DFT results

| Compound | Space group | Method | Mean plasma frequency [eV] |
|---|---|---|---|
| Sc2Ni2Sn | P4/mbm | r2SCAN, from the Fermi surface | 4.31 |